BiAuSc$_{2}$O$_{6}$ (space group #74) | r2SCAN+rVV10 | enthalpy of formation -2.4 eV per atom
FeInGaAlO6 (space group P3m1) | r2SCAN+U | enthalpy of formation -2.2 eV per atom